DFT results

formula & symmetry & case & functional & remark & maximum zone-center phonon frequency (no LO-TO splitting) [1/cm] \\
\hline
Au$_{4}$Mg$_{3}$In$_{5}$ & P$\bar{4}$3m & - & PET-OMat-S (machine-learned potential) & without LO-TO splitting & 190 \\
YLu$_{2}$F$_{3}$Br$_{6}$ & C2/m & +1% uniaxial strain along [001], other dimensions held & r2SCAN+D3(BJ) & without LO-TO splitting & 514 \\
In2GeF4 & I4/mmm & - & r2SCAN+rVV10 & without LO-TO splitting & 360 \\
Sc$_{2}$InGaN$_{4}$ & C2/m & - & PBEsol & without LO-TO splitting & 622 \\
MgHfGa$_{6}$ & P4/mmm & - & MACE-MPA-0 (machine-learned potential) & without LO-TO splitting & 227 \\
ordered Ge$_{0.5}$Si$_{3.5}$C & R3m & -2% biaxial strain in the (0001) plane & PET-MAD-S 1.6 (machine-learned potential) & without LO-TO splitting & 771 \\
GaIn3As4 & P-3m1 & +4.5% shear strain between [1-100] and [0001] & PBEsol & without LO-TO splitting & 165 \\
SrNi$_{2}$Al$_{3}$ & P6/mmm & - & PBEsol & without LO-TO splitting & 398 \\